DFT (r2SCAN) gives ZnGaSn (I4mm) a real part of the dielectric constant at a wavelength of 633 nm of -52 and an ε2 at 633 nm of 19.
DFT (r2SCAN) gives Y6Mg23Au (Fm-3m) a real part of the dielectric constant at a wavelength of 633 nm of -13 and an ε2 at 633 nm of 21.
DFT (r2SCAN) predicts that NbZn15 (P-6m2) has a real part of the dielectric constant at a wavelength of 633 nm of -11 and an ε2 at 633 nm of 35.
DFT (r2SCAN) gives Mg2Pt3Al5 (Cmc21) a real part of the dielectric constant at a wavelength of 633 nm of -9.6 and an ε2 at 633 nm of 18.
DFT (r2SCAN) predicts that V2PtN (P63/mmc) has a real part of the dielectric constant at a wavelength of 633 nm of 0.24 and an ε2 at 633 nm of 42.
DFT (r2SCAN) predicts that BaMgAgGa2 (Imm2) has a real part of the dielectric constant at a wavelength of 633 nm of 6.6 and an ε2 at 633 nm of 27.
DFT (r2SCAN) gives LaYIr2B2N2 (P4mm) a real part of the dielectric constant at a wavelength of 633 nm of 5.2 and an ε2 at 633 nm of 9.8.
DFT (r2SCAN) predicts that Mg4Pt15Al (P4/mmm) has a real part of the dielectric constant at a wavelength of 633 nm of -3.4 and an ε2 at 633 nm of 27.
DFT (r2SCAN) gives Sc2MgPd2Zn2 (C2/m) a real part of the dielectric constant at a wavelength of 633 nm of -6.1 and an ε2 at 633 nm of 14.
DFT (r2SCAN) gives CaCoPN (P4/nmm) a real part of the dielectric constant at a wavelength of 633 nm of 7.7 and an ε2 at 633 nm of 3.8.
DFT (r2SCAN) gives SrPtAu2In (Imm2) a real part of the dielectric constant at a wavelength of 633 nm of -6.6 and an ε2 at 633 nm of 12.
DFT (r2SCAN) gives silver antimony selenide (R-3m) a real part of the dielectric constant at a wavelength of 633 nm of 21 and an ε2 at 633 nm of 44.
DFT (r2SCAN) predicts that CoPtSn4 (P4/mmm) has a real part of the dielectric constant at a wavelength of 633 nm of 5.4 and an ε2 at 633 nm of 27.
DFT (r2SCAN) gives SrGa3Sn (Imm2) a real part of the dielectric constant at a wavelength of 633 nm of 3.9 and an ε2 at 633 nm of 25.
DFT (r2SCAN) gives Sr2Rh2Sn (Fdd2) a real part of the dielectric constant at a wavelength of 633 nm of -0.50 and an ε2 at 633 nm of 15.
DFT (r2SCAN) gives La2Zn2N3 (C2/m) a real part of the dielectric constant at a wavelength of 633 nm of 7.5 and an ε2 at 633 nm of 3.0.
DFT (r2SCAN) gives AgGa4Al3 (C2/m) a real part of the dielectric constant at a wavelength of 633 nm of -44 and an ε2 at 633 nm of 27.
DFT (r2SCAN) gives HfTi2Ru3 (P4/mmm) a real part of the dielectric constant at a wavelength of 633 nm of 21 and an ε2 at 633 nm of 34.
DFT (r2SCAN) gives Sc4TiCo5 (P4/mmm) a real part of the dielectric constant at a wavelength of 633 nm of 11 and an ε2 at 633 nm of 17.
DFT (r2SCAN) gives ScCo3Si2 (P6/mmm) a real part of the dielectric constant at a wavelength of 633 nm of -2.2 and an ε2 at 633 nm of 12.
DFT (r2SCAN) predicts that PuZrAs2 (R-3m) has a real part of the dielectric constant at a wavelength of 633 nm of 3.1 and an ε2 at 633 nm of 13.
DFT (r2SCAN) predicts that LaNi2Ga2 (I4/mmm) has a real part of the dielectric constant at a wavelength of 633 nm of -8.4 and an ε2 at 633 nm of 17.
DFT (r2SCAN) gives EuSn3 (Pm-3m) a real part of the dielectric constant at a wavelength of 633 nm of -24 and an ε2 at 633 nm of 26.
DFT (r2SCAN) gives Ru2FeGa (Fm-3m) a real part of the dielectric constant at a wavelength of 633 nm of 0.51 and an ε2 at 633 nm of 34.
r2SCAN+rVV10 gives Hg2AuInS4 (I-42m) a real part of the dielectric constant at a wavelength of 633 nm of 8.8 and an ε2 at 633 nm of 4.3.
r2SCAN+rVV10 predicts that Ba3AuN (P21/m) has a real part of the dielectric constant at a wavelength of 633 nm of 1.8 and an ε2 at 633 nm of 7.1.
DFT (r2SCAN) gives AgZn2Al3 (Cmc21) a real part of the dielectric constant at a wavelength of 633 nm of -14 and an ε2 at 633 nm of 44.
DFT (r2SCAN) predicts that BaPtAs2 (Cmcm) has a real part of the dielectric constant at a wavelength of 633 nm of 0.63 and an ε2 at 633 nm of 12.
r2SCAN+rVV10 predicts that La3CoSb (Pm-3m) has a real part of the dielectric constant at a wavelength of 633 nm of 4.3 and an ε2 at 633 nm of 11.
DFT (r2SCAN) gives SrRh4Ga6 (P-6m2) a real part of the dielectric constant at a wavelength of 633 nm of -8.8 and an ε2 at 633 nm of 19.
DFT (r2SCAN) gives Ni2Sc3B2N3 (I4/mmm) a real part of the dielectric constant at a wavelength of 633 nm of 6.0 and an ε2 at 633 nm of 4.8.
DFT (r2SCAN) predicts that Hf2Pd4ZnAl (P-3m1) has a real part of the dielectric constant at a wavelength of 633 nm of -0.76 and an ε2 at 633 nm of 7.5.